Compound & Case & Method & Remark & Activation energy of the reverse reaction from the separately adsorbed products [eV] \\
\hline
BH3* → BH2* + H* on Mo(110) precovered with 23.2 B/nm² & 1.12 nm² of surface per periodic cell & RPBE//rev-vdW-DF2 & an adsorbed state may be short-lived & 0.46 \\